| formula | symmetry | system | method | heat of solution of vanadium on the titanium sublattice [eV] | Ti-site substitutional solution enthalpy of V at solute saturation [eV] | change in supercell volume on replacing one titanium atom with vanadium [Å3] |
|---|---|---|---|---|---|---|
| Ti2CN | P4/mmm | dilute V solute | r²SCAN | -0.85 | 0.36 | -2.1 |